Calculated properties

Task: estimate the LDA result for Ga5BN6 (space group P-62m) (remark: doubtful: it includes the strain energy of another functional's geometry).
Answer: mixing energy relative to BN and GaN in the P-6m2 structure 140.7 meV/atom

Task: estimate the rev-vdW-DF2 result for hexagonal B5 Ga1 N6 (space group P-62m, No. 189) (remark: doubtful: the cell and its end members may not have kept one structure).
Answer: mixing energy relative to BN and GaN in the P-6m2 structure 152.4 meV/atom

Task: estimate the RPA@r2SCAN result for GaBN2 (space group Amm2) (remark: doubtful: the cell and its end members may not have kept one structure).
Answer: mixing energy relative to BN and GaN in the P-6m2 structure 191.1 meV/atom

Task: estimate the rev-vdW-DF2 result for orthorhombic B2 Ga1 N3 (space group Amm2, No. 38) (remark: doubtful: the cell and its end members may not have kept one structure).
Answer: mixing energy relative to BN and GaN in the P-6m2 structure 93.21 meV/atom

Q: What does LDA give for orthorhombic B1 Ga2 N3 (space group Amm2, No. 38) (remark: doubtful: it includes the strain energy of another functional's geometry)?
A: The mixing energy relative to BN and GaN in the P-6m2 structure is 66.74 meV/atom.